* adsorbate-free Ru(0001), surface Ru atom (bonded to H and 9 Ru, and to C of the adsorbate; level with the adsorbate-free surface's top heavy atom; one of 4 alike) beside intact adsorbed Pt(MeCp)Me3, adsorbed at a surface density of 0.99 × 10¹⁴ per cm²: PBEsol ΔSCF on r2SCAN+rVV10 geometries (remark: its lab check passed, but had no case like this; partly dissociated, with a bond stretched by over 18%; at best metastable, as a reacted form is lower) Fermi-referenced Ru 3d5/2 XPS binding energy calibrated to a single measured peak 279.81 eV, Ru 3d5/2 core-level shift with respect to the substrate line -0.18 eV